Simulation summary

| crystal | space group | functional | result | experimental value |
|---|---|---|---|---|
| NiLa3O4 | P-3m1, trigonal | r2SCAN meta-GGA | density 6.76 g/cm³; energy above competing phases 33 meV/atom; cohesive energy 6.56 eV/atom; states at Fermi level 0.11 per eV per atom | - |
| Nb2MgN4 | P3, trigonal | r²SCAN+rVV10 | density 5.05 g/cm³; energy above competing phases 77 meV/atom; cohesive energy 6.11 eV/atom; states at Fermi level 0.12 per eV per atom | - |
| Rb3TlAt4 | R-3m | r²SCAN+rVV10 | density 5.40 g/cm³; energy above competing phases 11 meV/atom | - |
| Ti2Si2O7 | C2/c | r²SCAN+U | density 3.60 g/cm³; energy above competing phases 2 meV/atom | - |
| ZnGa2S4 | I-42d | r2SCAN meta-GGA | density 3.84 g/cm³; energy above competing phases 87 meV/atom; cohesive energy 3.51 eV/atom | ZnGa2S4 (phase not stated): density 3.75 g/cm³ (direct experimental density, not x-ray) |
| TiAgO2 | Cmc21, orthorhombic | r²SCAN+U | density 6.18 g/cm³; energy above competing phases 41 meV/atom | - |
| Fe2SBr2 | Pnma, orthorhombic | r²SCAN+rVV10 | density 4.11 g/cm³; energy above competing phases 19 meV/atom; cohesive energy 3.79 eV/atom | - |
| Ru2O6S | P42/mbc, tetragonal | r²SCAN+rVV10 | density 5.28 g/cm³; energy above competing phases 197 meV/atom; cohesive energy 4.76 eV/atom | - |
| AlMgCuTe3 | C2221, orthorhombic | r²SCAN+rVV10 | density 4.75 g/cm³; energy above competing phases 21 meV/atom; cohesive energy 3.45 eV/atom | - |
| CoGeNS2 | Pmn21, orthorhombic | r²SCAN+rVV10 | density 4.70 g/cm³; energy above competing phases 111 meV/atom; cohesive energy 4.30 eV/atom | - |
| VMg8O9 | P-3m1, trigonal | r2SCAN meta-GGA | density 3.84 g/cm³; energy above competing phases 4 meV/atom; cohesive energy 5.33 eV/atom | - |
| CrAuF3 | P-1, triclinic | r²SCAN+U | density 7.81 g/cm³; energy above competing phases 67 meV/atom; states at Fermi level 0.05 per eV per atom | - |
| AgSbTe3 | P63/mmc | r²SCAN+rVV10 | density 6.89 g/cm³; energy above competing phases 212 meV/atom; cohesive energy 2.57 eV/atom; states at Fermi level 0.69 per eV per atom | - |
| orthorhombic FeCsO2 | - | r²SCAN+U | density 4.95 g/cm³; energy above competing phases -108 meV/atom | - |
| Cr4Sb2P3 | Pm, monoclinic | r²SCAN+rVV10 | density 5.90 g/cm³; energy above competing phases 37 meV/atom; cohesive energy 3.85 eV/atom; states at Fermi level 0.22 per eV per atom | - |
| Ir8Fe3Ge | P-62m, hexagonal | r2SCAN meta-GGA | density 17.82 g/cm³; energy above competing phases 174 meV/atom; cohesive energy 6.23 eV/atom; states at Fermi level 0.94 per eV per atom | - |
| ZrPdCoO6 | Pca21, orthorhombic | r²SCAN+U | density 6.45 g/cm³; energy above competing phases 93 meV/atom | - |
| U2BaO6 | Pnma, orthorhombic | r²SCAN+U | density 7.72 g/cm³; energy above competing phases -3 meV/atom | - |
| CrPt3CuS5 | C2/m, monoclinic | r²SCAN+rVV10 | density 7.92 g/cm³; energy above competing phases 58 meV/atom; cohesive energy 4.73 eV/atom | - |
| TiAlNS2 | Pm, monoclinic | r²SCAN+rVV10 | density 3.38 g/cm³; energy above competing phases 75 meV/atom; cohesive energy 5.43 eV/atom; states at Fermi level 0.10 per eV per atom | - |
| Ti3MgO4 | R3, rhombohedral | r²SCAN+U | density 4.27 g/cm³; energy above competing phases 75 meV/atom; states at Fermi level 0.07 per eV per atom | - |
| In3Pd2RuCo3Sc3 | Imm2, orthorhombic | r2SCAN meta-GGA | density 8.23 g/cm³; energy above competing phases 61 meV/atom; cohesive energy 4.47 eV/atom; states at Fermi level 0.35 per eV per atom | - |
| Ag3B2 | P-3, trigonal | r2SCAN meta-GGA | density 8.20 g/cm³; energy above competing phases 228 meV/atom; cohesive energy 3.97 eV/atom; states at Fermi level 0.16 per eV per atom | - |
| Pt3Pr7 | P63mc, hexagonal | r2SCAN meta-GGA | density 8.80 g/cm³; energy above competing phases -11 meV/atom; states at Fermi level 1.02 per eV per atom | - |